DFT results

CsRb₂NbSe₃Te (space group Cm), uniaxial strain ε = +3% along [010]
functional: PET-OMat-S (machine-learned potential)
remark: without LO-TO splitting
highest-frequency Γ mode without LO–TO splitting: 308 cm^-1

ZnInF₆ (space group R3̄), shear strain of +1.8% between the [0001] and [11̄00] directions
functional: r2SCAN
remark: without LO-TO splitting
highest-frequency Γ mode without LO–TO splitting: 549 cm^-1